First-principles data

Compound	System	Theory	Remark	¹¹⁵In C_Q [MHz]	η_Q
amorphous InGaZnO4 (cooled at 3 K/ps)	In atom (bonded to 5 O at 1.98 to 2.32 Å), defect-free, quenched sample 3	DFT-r2SCAN	such values missed their lab check, which had only other elements; a learned potential made the glass	-270	0.86